First-principles data

DFT-r2SCAN predicts that a Ga atom (bonded to 5 O at 1.85 to 2.22 Å) in amorphous InGaZnO4 (cooled at 3 K/ps) (defect-free, quenched sample 3) (remark: such values missed their lab check; a learned potential made the glass) has a ⁷¹Ga QCC (C_Q) of -14.8 MHz and an asymmetry parameter of the nuclear quadrupole interaction of 0.54.

PBE0-D3(BJ)/SMD//B3LYP-D4 predicts that the conversion of Si(NH₂)(SiH₃)₂(NHSiH₃) and H₂O to SiH₃(NH₂) and Si(OH)(NH₂)(SiH₃)₂ in an aqueous medium (solutes in molecular (undissociated) form, 1 M in pure water, implicit solvation only) (remark: checked against only a few measurements) has a ΔG_rxn at 25 °C of -31.1 kJ mol⁻¹.

TASK on r2SCAN geometries gives the Ia-3 phase of In₂O₃ in which tungsten substitutes for 6.25% of the indium atoms (1.9×10²¹ dopants per cm³) (neutral impurity under periodic boundary conditions, site surrounded by 6 O, site-symmetry group 2, cell held at the undoped r2SCAN lattice, without spin-orbit coupling) (remark: the same calculation in HSE06 missed its lab check; another form is close in energy, and other methods may prefer it) a theoretical doped-minus-undoped band gap difference using the host-like band edges of 0.098 eV.

r2SCAN ΔSCF gives Zn on Si's site in α-quartz SiO2 in P3221 (charge -2, atom: Si with 4 O at 1.56 to 1.65 Å, 3.1 Å from the defect) (remark: such values missed their lab check; the frozen core may make Si's shifts 10 to 20% too large) a Si 2p binding energy shift with respect to the pristine bulk of -2.62 eV, an initial-state term of ΔEB(Si 2p) (defective minus perfect crystal) of -2.54 eV and a screening contribution to the Si 2p binding-energy shift with respect to the pristine crystal of -0.08 eV.

a mean-field microkinetic model on rev-vdW-DF2 (worse than guessing on published processes) gives thermal ALD of Ni2Si on Ni-terminated δ-Ni2Si(100) (axes b < a < c) from Ni(dmap)2, then SiH4, then H2 (doses: 10 Pa for 2 s then 100 Pa for 10 s then 100 Pa for 10 s, with 5 s purges, dmap: 1-dimethylamino-2-propoxide) (remark: this model missed its lab check; growth from the precursor alone may be false; the model has no sink for the precursor's carbon, so any that stays limits growth; saturation is unsure, as dense layers rebuild the surface; self-limited growth, off the film's composition) a net per-cycle Ni growth at 200 °C of 5.2 atoms/nm², a net per-cycle Si growth at 200 °C of 10 atoms/nm², a net per-cycle Ni growth at 400 °C of 6.0 atoms/nm² and a net per-cycle Si growth at 400 °C of 12 atoms/nm².

scalar-relativistic MP2 predicts that a single gas-phase pair of neutral F and Ar atoms (zero of energy at infinitely separated atoms, lowest electronic state obtained) (remark: not checked against measurements) has an interaction potential at an internuclear distance of 0.35 Å of 1063.1 eV, an interaction potential at an internuclear distance of 0.4 Å of 776.9 eV, an interaction potential at an internuclear distance of 0.45 Å of 588.0 eV, an interaction potential at an internuclear distance of 0.5 Å of 450.4 eV, an interaction potential at an internuclear distance of 0.6 Å of 254.7 eV and an interaction potential at an internuclear distance of 0.7 Å of 143.2 eV.

RPBE on r2SCAN+rVV10 geometries gives Au single atom + V_S(top) + V_S(bottom), same column, in free-standing 1H-MoS₂ monolayer (remark: the same calculation in r2SCAN+rVV10 missed its lab check) a binding energy at the global-minimum site with respect to the free atom, positive if bound of 1.78 eV, a transition-state energy relative to the isolated atom, for passage through the sheet of 1.95 eV, an energy of the most strongly bound site measured from the adatom state on the pristine sheet of -1.45 eV and a relative energy of the pass-through transition state (zero: adatom on pristine sheet) of 2.28 eV.

DLPNO-CCSD(T)/CBS//B3LYP-D4 plus ωB97M-V/SMD solvation predicts that the wet-etch reaction in which aqueous OH⁻ breaks the Si-Si bond of silicon modeled as a Si(OH)₃-SiH₃ cluster (1 further explicit water, etchant at 1 mol/L, associative path) (remark: this method missed its lab check; with so few waters the separated reactants lie too high, so the etchant seems too reactive) has a ΔG of the reactant complex vs. separated reactants (25 °C) of -31.8 kJ mol⁻¹, a free energy of TS1 (Si–O formation with H transfer) relative to the isolated reactants at 25 °C of 19.5 kJ mol⁻¹, a G(first intermediate, adduct) − G(separated reactants) at 25 °C of -16.7 kJ mol⁻¹, a Gibbs free energy ΔG at 25 °C of the second transition state, in which the Si–Si bond breaks, referenced to infinitely separated reactants of -11.2 kJ mol⁻¹, a G(INT2) − G(separated reactants) at 25 °C (bond broken, new group on the center) of -49.5 kJ mol⁻¹ and a free energy of the H-transfer transition state TS3 relative to the isolated reactants at 25 °C of -33.9 kJ mol⁻¹.

DFT-r2SCAN predicts that h-BN-like GaN with 16.7% Lu substitution on the cation sublattice, layers constrained to be planar (-2% biaxial strain relative to the wurtzite phase's (0001) plane, one Ga₄₀Lu₈N₄₈ SQS cell) (remark: not checked against measurements) has an a-axis lattice parameter of 3.207 Å and a unit-cell dimension along the c axis of 5.712 Å.

TASK on r2SCAN geometries gives InAs (F-43m) with Bi on 6.25% of the As sites (1.1×10²¹ cm⁻³) (periodic array of neutral dopants, at the undoped r2SCAN+rVV10 lattice, no spin-orbit coupling) (remark: not checked against measurements) a number of free carriers per dopant atom in the host bands of 0.00.

DFT-r2SCAN gives the Zr_Al defect in ordered Sc₀.₁₂₅Al₀.₈₇₅N in Cm, no. 8 (alloy with ordered site occupancy, 2a crystallographic site with 4 adjacent nitrogen atoms, 1.91 Å away on average) a QTAIM charge of the Zr atom with the defect in the +1 charge state of 2.32 e and a QTAIM charge of the Zr atom with the defect in the 0 charge state of 2.01 e.

HSE06 on r2SCAN geometries gives an O atom (bonded to 1 In and 3 Zn; 2.92 Å from the defect) at interstitial H (charge -1; as H on metal; nearest metals Zn at 1.7 Å, Zn at 1.7 Å, Zn at 2.9 Å, In at 2.9 Å and Zn at 3.1 Å) in amorphous In-Zn oxide (In:Zn = 1:3) (remark: such values missed their lab check; a learned potential made the glass; usually not the lowest form at this charge) a nuclear quadrupole coupling constant C_Q of ¹⁷O of 2.24 MHz.

PBEsol ΔSCF on r2SCAN+rVV10 geometries gives an F atom (in C4F5; bonded to C; F-C 1.30 Å) of reacted hexafluorobutadiene (split into F (on Ir) and C4F5 (on Ir and O)) on Ir(111), with a quarter layer of O in fcc hollows (2×2) (coverage 0.98 per nm²) (remark: its lab check passed, but had no case like this; other products may be lower) a F 1s core-level binding energy relative to EF (calibrated against one experimental peak) of 686.69 eV.

LC-ωPBE-D3(BJ)/SMD//B3LYP-D4 predicts that Y-O bond breaking by H2O in the water-solvated YCl₂(H₂O)-OY(OH)₂(H₂O) cluster model of Y₂O₃ (hydrolysis in pure water, 3 additional explicit water molecules) (remark: this method missed its lab check; includes the metal's uptake of water; the metal may hold too few waters; forms with a further bridge, which can be much lower, were left out) has a ΔG of the reactant complex vs. separated reactants (25 °C) of -83.8 kJ mol⁻¹, a transition-state Gibbs energy with respect to the separated reactants (Y–O scission, 25 °C) of -48.1 kJ mol⁻¹ and a product-complex free energy at 25 °C, referenced to the free reactants of -69.4 kJ mol⁻¹.

DFT-r2SCAN gives the Gd_Si defect in 3C-carborundum in F4̄3m, no. 216 (remark: this charge state isn't settled) a dNN(Gd–C) at q = +2 of 2.25 Å and a Gd off-site displacement, q = +2 of 0.20 Å.

r2SCAN-D4//ωB97X-D3(BJ) gives gaseous TiCl3(OEt) (name: trichloro(ethoxo)titanium) (remark: not checked against measurements; the ion is at best metastable) an IE_ad of 10.03 eV.

ωB97M-V//ωB97X-D3(BJ) gives the gas-phase dissociation TeMeBr⁺ → TeMe + Br⁺ (remark: not checked against measurements) a D(0 K) of 5.55 eV.

transition-state theory on optB88-vdW//r2SCAN+rVV10 gives MoO2Cl2 adsorbed on a full inhibitor layer of ethanol (bound by EtOH + OH* → C2H5O* + H2O; 3.4 per nm²), less one molecule per cell, on amorphous WO₃ with an OH density of 4.1 nm⁻², as a model of native W oxide (surface cell area 1.46 nm²) (remark: not checked against measurements; one patch of a glass that a learned potential made; with estimated vibrations) an activation energy for molecular desorption from the Arrhenius equation at 400 °C of 0.73 eV, a common logarithm of k_des in s⁻¹ for the molecularly adsorbed species leaving intact at 250 °C of 10.8 and a common logarithm of k_des in s⁻¹ for the molecularly adsorbed species leaving intact at 400 °C of 12.4.

ωB97X-D3(BJ) gives the SiH₂Cl₂ + CH₃OH → SiH₂ClOCH₃ + HCl protolysis transition state in the gas phase (on the singlet surface) a Si-Cl distance (breaking bond) of 2.58 Å, a breaking-bond Si-Cl MBO of 0.49, a H-O distance (breaking bond) of 1.07 Å, a breaking-bond H-O MBO of 0.64, a forming Si–O bond length of 1.78 Å and a MBO(Si···O) for the bond being formed of 0.78.

transition-state theory on ωB97M-V//r2SCAN+rVV10 gives the reaction OH* + Hthd → thd* + H2O (Hthd = 2,2,6,6-tetramethyl-3,5-heptanedione (enol)) on amorphous HfO₂ with 6.7 OH/nm² (2.39 nm² slab cell, gas phase at 10 Pa) (remark: r2SCAN+rVV10 missed its lab check on sticking probabilities; no saddle was found; one patch of a glass that a learned potential made; with estimated vibrations) a decadic logarithm of the reaction probability per incident molecule at 250 °C of 0.0.

r2SCAN+rVV10 gives the reaction PH3 → PH2* + H* on bare Si(100), with buckled dimers (p(2×2)) (1.18 nm² cell) (remark: not checked against measurements) an energy of the adsorbed products relative to the separated reactants of -2.26 eV.

RPBE predicts that Al substitutional for Si at the C11b MoSi₂ (211) twin boundary (A = 0.85 nm² per solute) (remark: not checked against measurements) has a ΔW_sep per solute atom (Rice-Wang), solute at the most stable site of either fracture surface, negative for embrittlement of 0.58 eV.

HSE06-D3(BJ)//r2SCAN+rVV10 gives the reaction Zn* + 2 F* + 2 CH4(g) → Zn(CH3)2(g) + 2 HF(g) at the added Zn atom (originally bonded to 5 F) on ZnF₂ (110) with one ZnF₂ unit added (1.65 nm² supercell) (remark: r2SCAN+rVV10 missed its lab check on which materials etch) a net reaction energy per atom removed of 3.78 eV.

DFT-r2SCAN predicts that a-InGaZnO (In:Ga:Zn = 4:1:1) with one O atom replaced by N (first shell of the O site before the defect is introduced: Ga at 2.07 Å, In at 2.18, 2.19 and 2.20 Å) (remark: a learned potential made the glass; not checked against measurements, and a related check on crystals missed; the RPA puts such levels lower in energy; one site in one model) has a (-1/+1) thermodynamic transition level below the conduction band edge of 0.37 eV.

transition-state theory on r2SCAN+rVV10 predicts that the reaction Hf(NMe2)4 → C8H23HfN4* + H* (by C-H scission; Hf(NMe2)4 = tetrakis(dimethylamido)hafnium) at a full inhibitor layer of 1,2,4-triazole (bound by triazole → C2H3N3*; 3.8 per nm²) on bare Ru(0001) (1.57 nm² cell, gas at 10 Pa) (remark: not checked against measurements; assumes that the H is carried off; with estimated vibrations) has a log10 of net reaction events per site per second at 150 °C, disregarding competing reactions of 2.1, a log10 of net reaction events per site per second at 250 °C, disregarding competing reactions of 0.4 and a log10 of net reaction events per site per second at 350 °C, disregarding competing reactions of -0.7.

transition-state theory on r2SCAN+rVV10 gives the reaction N-H* + HfCl4 → N-HfCl3* + HCl at a full inhibitor layer of methanesulfonic acid (bound by MeSO3H + NH2* → CH3SO3* + NH3; 3.4 per nm²) on amorphous Si3N4 with 4.3 NH2 and 4.3 NH per nm² (1.16 nm² cell, gas at 10 Pa) (remark: not checked against measurements; its edge-sharing tetrahedra may be unusually reactive; one patch of a glass that a learned potential made; the slab has a lower form; with estimated vibrations) a log10 of net reaction events per site per second at 150 °C, disregarding competing reactions of -13.1, a log10 of net reaction events per site per second at 250 °C, disregarding competing reactions of -8.3 and a log10 of net reaction events per site per second at 350 °C, disregarding competing reactions of -6.7.

DFT-PBEsol predicts that perovskite SrTiO₃ with 4 Sr replaced by Ca in a supercell of 8 formula units (one quasi-random cell, (001) film at -1% biaxial strain, space group Pm, pseudocubic axes a ≤ b, single domain at 0 K and fixed strain) (remark: the same calculation in r2SCAN+rVV10 missed its lab check; the perovskite cell's tilts and polarity may come from its cation order; for one orientation of the dopants; the cell is polar, so this may be a frozen ferroelectric's response; omits the quantum motion that keeps real SrTiO3 non-polar) has a relative permittivity normal to the film between −1 and +1 MV/cm of 64.7, a polarisation response to a 1 MV/cm field normal to the film, in the less polarisable sense of 4.53 μC/cm² and a dielectric energy storage density under 1 MV/cm perpendicular to the film for the stiffer field sign of 2.18 J/cm³.

LDA on r2SCAN+rVV10 geometries gives a free-standing (100) film of 6 cation layers cut from antipolar orthorhombic (Pbca) Hf0.5Zr0.5O2 (indexed on a 10.0 × 5.2 × 5.1 Å cell, Hf and Zr in alternate planes, 1×2 cell, bare) (remark: not checked against measurements) a specific surface energy (mean of both faces) of 2.05 J m-2, a relative energy with the bulk monoclinic (P21/c) phase set to zero of 592.5 meV per cation, a ΔE_bulk of the parent phase relative to the m-phase (P21/c) of 26.8 meV per cation and an abs(E_vac(top face) − E_vac(bottom face)) of 0.00 eV.

PBE0-D3(BJ) predicts that the gas-phase reaction Zr(SH)4 → Zr(SH)3 + SH has a Zr-S bond distance to the departing ligand in the reactant complex of 2.423 Å, a Σ(Wiberg-Mayer bond orders) to the leaving ligand of 1.10, a reciprocal of the compliance constant of the bond that breaks of 191 N/m, a Σq_Bader over the atoms of the leaving ligand, reactant state of -0.54 e and a vertical electronic dissociation energy (unrelaxed fragments) of 399 kJ mol⁻¹.

ωB97M-V/C-PCM//B3LYP-D4 gives the aqueous oxidation of the Si-Si bond of SiH3-SiH3 (a cluster model of silicon) by H2O2 (reactants plus 3 explicit H2O, etchant conc. 1 M, multistep oxidative route) (remark: this method missed its lab check) a ΔG of the reactant complex vs. separated reactants (25 °C) of 31.1 kJ mol⁻¹, a G_rel of the 1st TS (Si–O formation with 2-fold H transfer, 25 °C, separated reactants as reference) of 112.1 kJ mol⁻¹, a relative Gibbs energy of the intermediate adduct (25 °C, separated reactants taken as zero) of 112.6 kJ mol⁻¹, a G_rel of TS2 (Si–O formation + Si–Si scission + O–O scission + H transfer, 25 °C, zero at isolated reactants) of 144.6 kJ mol⁻¹ and a product-complex free energy at 25 °C, referenced to the free reactants of -474.7 kJ mol⁻¹.

rev-vdW-DF2 predicts that atomic silicon overlayer on the tungsten (110) surface (supercell area of 1.14 nm²) has an electron work function at a surface coverage of 10.5 nm⁻² of 5.20 eV, an average net Bader charge on each adsorbate at 10.5 nm^-2 of -0.13 e, an electron work function at a surface coverage of 14.1 nm⁻² of 5.25 eV, an average net Bader charge on each adsorbate at 14.1 nm^-2 of -0.09 e, an electron work function at a surface coverage of 16.7 nm⁻² of 4.86 eV and an average net Bader charge on each adsorbate at 16.7 nm^-2 of -0.10 e.

r2SCAN with HSE06 band edges predicts that interstitial Ta in cubic Y2O3 in Ia-3 (remark: a lower state may be missing; spin-orbit coupling matters here, and is left out; less sure for a partly filled d or f shell; the host's gap may be too narrow) has a (+1/+2) thermodynamic transition level above the valence band edge of 4.18 eV, a (+1/+2) thermodynamic transition level below the conduction band edge of 1.47 eV, a (0/+1) thermodynamic transition level above the valence band edge of 4.50 eV, a (0/+1) thermodynamic transition level below the conduction band edge of 1.15 eV, a (-1/0) thermodynamic transition level above the valence band edge of 5.02 eV and a (-1/0) thermodynamic transition level below the conduction band edge of 0.63 eV.